Simulation summary

Formula  Method  Remark  Result
amorphous In57Ga33Sn10 oxide  r²SCAN+rVV10  a learned potential made the glass  ρ 6.361 g/cm^3; Young's modulus (Y) 111 GPa; ⟨CN_cation⟩ 5.37; avg. bond length 2.075 Å; energy of formation from the elements -1.86 eV atom⁻¹
glassy Si<sub>25.7</sub>Al<sub>15.8</sub>O<sub>25.1</sub>N<sub>33.3</sub>  r²SCAN+rVV10  a learned potential made the glass  ρ 2.960 g/cm^3; Young's modulus (Y) 194 GPa; ⟨CN_cation⟩ 4.11; avg. bond length 1.765 Å; energy of formation from the elements -1.91 eV atom⁻¹
glassy titanium-zirconium-nitrogen (33 at.% Ti, 33 at.% Zr and 34 at.% N)  r2SCAN  a learned potential made the glass  ρ 5.754 g/cm^3; average coordination number Z 10.4; avg. bond length 2.738 Å; energy of formation from the elements -1.12 eV atom⁻¹
glassy Sn-Ga-Zn-In-O (cation ratio Sn:Ga:Zn:In = 56:19:16:9)  r²SCAN+rVV10  a learned potential made the glass  ρ 6.287 g/cm^3; Young's modulus (Y) 122 GPa; ⟨CN_cation⟩ 5.38; avg. bond length 2.037 Å; energy of formation from the elements -1.78 eV atom⁻¹
glassy Al-Sr-Si-La-O (cation ratio Al:Sr:Si:La = 55:21:15:9)  HSE06  a learned potential made the glass  calculated electronic gap counting tail states 5.21 eV
glassy Si<sub>21.7</sub>La<sub>12.2</sub>Y<sub>4.2</sub>O<sub>50.2</sub>N<sub>11.8</sub>  r²SCAN with HSE06's shift  a learned potential made the glass  n at 633 nm 1.859
glassy Si<sub>32.2</sub>La<sub>4</sub>O<sub>50.4</sub>N<sub>13.4</sub>  r2SCAN  a learned potential made the glass  low-frequency dielectric constant 6.73
glassy Y<sub>22.8</sub>Si<sub>15.8</sub>Al<sub>2.9</sub>O<sub>35.1</sub>N<sub>23.4</sub>  r2SCAN  a learned potential made the glass  low-frequency dielectric constant 15.2
glassy Al<sub>32.1</sub>La<sub>6.3</sub>Si<sub>3.8</sub>O<sub>42.7</sub>N<sub>15</sub>  r²SCAN with HSE06's shift  a learned potential made the glass  n at 633 nm 1.864
amorphous As26Ge22Te52  r²SCAN with HSE06's shift  a learned potential made the glass  n at 1550 nm 4.224
glassy antimony-tellurium (22 at.% Sb and 78 at.% Te)  r²SCAN+rVV10  a learned potential made the glass  ρ 5.897 g/cm^3; Young's modulus (Y) 20.9 GPa; average coordination number Z 2.52; avg. bond length 2.899 Å; energy of formation from the elements 0.0538 eV atom⁻¹
glassy IGO (In:Ga = 72:28)  r²SCAN+rVV10  a learned potential made the glass  ρ 6.415 g/cm^3; Young's modulus (Y) 103 GPa; ⟨CN_cation⟩ 5.26; avg. bond length 2.086 Å; energy of formation from the elements -1.83 eV atom⁻¹